compound; system; method; remark; Hf 4f7/2 relative binding energy (substrate line set to zero) [eV]
bare m-HfO₂(-111) surface; "surface Hf atom (bonded to 6 O, and to F of the adsorbate; 1.1 Å below the adsorbate-free surface's top heavy atom; one of 2 alike) beside intact adsorbed MoF6, coverage 0.76 per nm²"; HSE06 ΔSCF on r2SCAN+rVV10 geometries; "its lab check passed, but had no case like this; at best metastable, as a reacted form is lower; less sure for a transition metal in a compound"; 0.29